## gaseous Co(CO)2(NO)(N2)⁺, doublet, cation of: dicarbonyl(dinitrogen)(nitrosyl)cobalt
ωB97X-D3(BJ) results
Hirshfeld spin population on the nitrosyl ligand: -0.80
Hirshfeld spin population on the dinitrogen ligand: 0.03

## gaseous Ir(CO)3(NO)⁻, doublet, anion of: tricarbonyl(nitrosyl)iridium
ωB97X-D3(BJ) results
Hirshfeld spin population on the nitrosyl ligand: 1.00

## gaseous Co(CO)(NO)(PF3)⁺, doublet, cation of: carbonyl(nitrosyl)(trifluorophosphine)cobalt
ωB97X-D3(BJ) results
Hirshfeld spin population on the nitrosyl ligand: -0.79
Hirshfeld spin population on the trifluorophosphine ligand: 0.02